Calculated properties

According to PBE, Ga4AlAsPSb3 (space group Cm) (+3% uniaxial strain along [001], other dimensions held) has a strain energy of 7.715 meV/atom and a uniaxial stress (+ tensile, − compressive) of 3.018 GPa.

At the HSE06@PBE level, MgSnO₂ (space group Pm) shows a computed Eg^dir of 2.586 eV.

At the PBEsol level, Ti₃V₂CN₄ (space group R-3m) (-1.2% [11-20] uniaxial strain) shows a computed VBM–CBM gap of 0.00 eV.

According to PBE, Be₃MgS₂Se₂ (space group R3m) has a directional harmonic mean hole mass ⟨1/mh*⟩⁻¹ of 0.569 m_0.

According to GLLB-SC, tin monoxide (space group Cmc2₁) (under an applied pressure of 6 GPa) has a computed Eg^dir of 2.179 eV. In experiments on SnO (P4/nmm) at ambient pressure, the smallest direct gap is 2.5 eV.

At the PBE level, AgZnBiS₄ (space group I-4) (under an applied pressure of 0.5 GPa) shows a V/N of 25.4 Å³/atom.

At the PBEsol level, Cu₂InGaSe₄ (space group I-4) (+4.5% [001] uniaxial strain, lateral dimensions fixed) shows a strain energy of 11.78 meV/atom and a uniaxial stress (+ tensile, − compressive) of 3.733 GPa.

According to PBE, Hf₄CN₂ (space group Cmme) (remark: doubtful: it includes the strain energy of another functional's geometry) has an energy relative to the ordered I-4m2 structure of 0.560 meV/atom.

At the BLYP level, NiSnC (space group F-43m) shows a density of states N(E) averaged over approximately EF ± 0.2 eV of 0.525 states/eV per atom and an average vF of 5.236 10⁵ m/s.

At the GW (G0W0@LDA) level, CsLi₃S₂ (space group P-3m1) shows a computed Eg^dir of 4.647 eV.

At the PBE0+D3(BJ) level, MgZnO2 (space group Pmn21) shows a computed VBM–CBM gap of 4.04 eV. As measured, Mg0.5Zn0.5O (alloy) has a band gap of 4.5 eV (film, metastable solid solution).

At the PBE level, Al₁₂Sb₃PAs₈ (space group Cm) shows a V/N of 24.8 Å³/atom.

According to PET-OMat-S (machine-learned potential), SnPbSi₂Ge₄ (space group I-4) (under biaxial strain of +2% in the (001) plane, other dimensions fixed) has a strain energy of 7.763 meV/atom and a half-trace of the in-plane stress tensor (compression negative) of 2.256 GPa.

At the PBE level, WCrO₆ (space group P4/mmm) shows a density of states N(E) averaged over approximately EF ± 0.2 eV of 0.503 states/eV per atom.

At the PBE level, Au (space group Fm-3m) (at 16 GPa) shows a density of states N(E) averaged over approximately EF ± 0.2 eV of 0.268 states/eV per atom, an average vF of 13.83 10⁵ m/s, a direction-averaged Drude plasma frequency of 9.307 eV and a mean ρ0 × λ over crystal directions of 7.976 10⁻¹⁶ Ω m². Experimentally, Au (Fm-3m) at ambient pressure has a plasma energy of 9.1 eV (Drude plasma energy).

At the PET-MAD-S 1.6 (machine-learned potential) level, Hf3Zr3N4O6 (space group Cm) (+2% uniaxial strain along [010]) shows a V/N of 14.2 Å³/atom.

At the PET-OMat-S (machine-learned potential) level, ZnSe (space group P63/mmc) (remark: doubtful: it includes the strain energy of another functional's geometry) shows a ΔE relative to the ZB phase of 326.3 meV/atom.

At the PBE+U level, BaNi₂Hf₂O₈ (space group R-3) shows an E_f of -2.44 eV/atom.

According to revPBE, K₄HgAs₂ (space group R-3m) has a C33 of 42.09 GPa, a C44 of 4.70 GPa, a Poisson's ratio (Hill) of 0.317, a longitudinal acoustic velocity (polycrystalline average) of 3.028 km/s, a shear sound speed (polycrystalline) of 1.568 km/s and a Debye temperature derived from elastic moduli of 153.7 K.

At the PET-MAD-S 1.6 (machine-learned potential) level, LiFeP (space group P4/nmm) (+3% uniaxial strain along [001]) shows a strain energy of 3.335 meV/atom and a uniaxial stress (+ tensile, − compressive) of 2.508 GPa.

According to MACE-MPA-0 (machine-learned potential), W₃Mo (space group R-3m) (-1% isotropic strain within the (0001) plane) has a strain energy of 5.350 meV/atom and a half-trace of the in-plane stress tensor (compression negative) of -5.480 GPa.

According to r2SCAN, MgHgS₂ (space group R3m) has an E_f of -0.91 eV/atom.

At the LDA level, YZn3PAs2 (space group P-6m2) (+1.5% biaxial strain in the (11-20) plane) shows an a-axis length of 4.426 Å, a unit-cell parameter c of 10.45 Å, a theoretical density of 4.429 g/cm^3, a mean distance to the closest neighbouring atom of 2.389 Å, a shortest Zn–neighbor distance in the first coordination shell of 2.290 Å and a maximum first-shell Zn–neighbour separation r_max of 2.608 Å.

At the PBEsol level, PbHfO₂S (space group P4/mmm) (under an applied pressure of 2.5 GPa) shows a computed VBM–CBM gap of 1.31 eV.